Q: What does PBEsol give for Ta2MoLi in Fm-3m, #225?
A: The lowest optical phonon at the zone centre (negative if imaginary) is 106.0 cm⁻¹.